A Cd_In center in Mg6RhIn2 (P31m, trigonal) (1 out of 12) was studied in MACE-MPA-0 (machine-learned potential), where its substitution energy equals 0.09 eV.
Within MACE-MPA-0+D3(BJ) (machine-learned potential), a Sr_Ta center in Ba2LaTaO6 (R-3, rhombohedral) (1 out of 4) is found to have a substitution energy of 8.54 eV.